First-principles data

Within GGA-PBEsol, a 2D form of MoWO6 (uniaxially strained in-plane by +1%, normal to a shortest lattice vector) (remark: doubtful) is found to have an electron affinity of 7.4 eV.

A 2D form of WSeTe was studied in GGA-PBE (remark: doubtful), where its electron affinity equals 3.2 eV.

Within DFT-LDA, a 2D form of GeSnSe4 is found to have an electron affinity of 5.7 eV.

Within GGA-PBEsol, a sheet of GeS is found to have an electron affinity of 3.3 eV.

Within GGA-PBEsol, a 2D form of AlCl3 (biaxial in-plane strain ε = +2%) is found to have an electron affinity of 2.5 eV.

A 2D form of Sn3CdO4 was studied in HSE06@PBE (remark: doubtful), where its electron affinity equals 3.5 eV.

A sheet of Ga4Te2SeS was studied in GGA-PBE (remark: doubtful), where its electron affinity equals 4.0 eV.

Within DFT-LDA, a 2D form of Sb2O2ClBr (uniaxially strained in-plane by +2.4%, normal to a shortest lattice vector) is found to have an electron affinity of 5.5 eV.

Within HSE, a 2D form of BiSb3Se6 (remark: doubtful) is found to have an electron affinity of 3.8 eV.

Within GGA-PBE, a 2D form of SnSe (biaxial in-plane strain ε = +1.2%) is found to have an electron affinity of 3.5 eV.

Within HSE03, a 2D form of Sb6STe8 is found to have an electron affinity of 4.2 eV.

Within PBE0@PBE, a 2D form of Pt3TeS2Se3 (biaxial in-plane strain ε = +1%) is found to have an electron affinity of 3.9 eV.

Within PBE+D3(BJ), a 2D form of AsI3 (biaxial in-plane strain ε = +0.5%) is found to have an electron affinity of 4.0 eV.

A sheet of AlIn4GaSe6 was studied in r²SCAN+D4 (remark: doubtful), where its electron affinity equals 4.2 eV.

Within DFT-LDA, a sheet of Hf2TeSeS2 (+1% biaxial strain in its plane) (remark: doubtful) is found to have an electron affinity of 5.2 eV.

Within GGA-PBE, a sheet of Bi2SeTe2 (+2% uniaxial strain in its plane, at right angles to a shortest lattice vector) (remark: doubtful) is found to have an electron affinity of 5.0 eV.